Calculated properties

AlEt3 adsorbed on bare Ir(111), intact molecule, surface coverage 0.98 nm^-2; r2SCAN+rVV10 (remark: partly dissociated, with a bond stretched by over 18%); shortest bond from adsorbate Al to surface Ir: 2.43 Å; shortest bond from adsorbate C to surface Ir: 2.19 Å; largest change in Al-C bond length on adsorption: 0.414 Å; largest change in C-H bond length on adsorption: 0.014 Å; largest change in C-C bond length on adsorption: -0.013 Å